Simulation summary

compound	symmetry	case	functional	work function φ [eV]
alpha-Ga₅Fe₆	-	(001) face, top layer 2 Ga, then 2 Fe	r2SCAN	4.19
Pd8Al21	I41/a	(100) surface, ending in Al over Al and PdAl3	r2SCAN	4.35
hexagonal SnAgY	P6₃mc	(101̄2) face, top layer Sn, then Ag and 2 Y	r2SCAN	4.00
tetragonal Al₂Rh₃Mg	P4/mmm	(100) face, top layer half a layer of Rh, then MgAl₂	r2SCAN	3.65
monoclinic InSc₆S₃	P2₁/m	(100) face, top layer In, then Sc	r2SCAN	3.77
Mn₂Ta Laves phase	-	(101̄1) face, top layer TaMn, then Mn	r2SCAN	4.25
orthorhombic V₃B₄	Immm	(011) face, top layer V, then B	r2SCAN	3.62
tetragonal CoPrSb₂	P4/nmm	(001) face, top layer 2 Sb, then Pr	r2SCAN	5.12